Simulation summary

Calculations on Li₂TeF₆ [#162] (P3̄1m chemical order, 33% hetero-pairs) with WC (remark: doubtful: it includes the strain energy of another functional's geometry) yield an energy relative to the P-31m order with 67% unlike pairs of 446.1 meV/atom.
With RPA@r2SCAN, we obtain for TiSn2O6 [P312] (remark: doubtful: a label or description may not fit the structure that was computed) an energy relative to the P-31m order with 67% unlike pairs of -48.62 meV/atom.
Calculations on Pt2PdSe6 [P-31m] (P-31m order with 33% unlike pairs) with HSE06+D3(BJ) (remark: doubtful: it includes the strain energy of another functional's geometry) yield an energy relative to the P-31m order with 67% unlike pairs of 4.606 meV/atom.
Calculations on Zr₂HfSe₆ [#162] (P3̄1m chemical order, 33% hetero-pairs) with PET-OMat-S+D3(BJ) (machine-learned potential) yield an energy relative to the P-31m order with 67% unlike pairs of -0.134 meV/atom.
With vdW-DF3-opt1, we obtain for Cu₂CoLa₆Ba₃ [#163] (remark: doubtful: it includes the strain energy of another functional's geometry) an energy relative to the P-31m order with 67% unlike pairs of -1.795 meV/atom.
Calculations on Hf2NbTe6 [P-31m] (P-31m order with 33% unlike pairs) with PET-OMat-S (machine-learned potential) (remark: doubtful: it includes the strain energy of another functional's geometry) yield an energy relative to the P-31m order with 67% unlike pairs of -2.683 meV/atom.